Q: What does PBE give for cubic MgV7H8 in Fm-3m?
A: The density ρ is 5.11 g/cc, the energy above the convex hull of competing phases is 70 meV per atom, the E_coh per atom is 3.69 eV atom⁻¹ and the D(EF) is 0.56 per eV per atom.